{"compound": "BaSrZnAl", "space_group": "R3m, No. 160", "method": "r2SCAN", "calculated bandgap energy [eV]": 0.0}
{"compound": "ZrScAu2", "space_group": "P4mm", "method": "revTPSS", "calculated bandgap energy [eV]": 0.0}
{"compound": "Hf2SnSe4Te2", "space_group": "P3m1", "method": "HSE06", "calculated bandgap energy [eV]": 0.0}
{"compound": "Rh3Pt", "space_group": "I4/mmm, No. 139", "method": "PBEsol", "calculated bandgap energy [eV]": 0.0}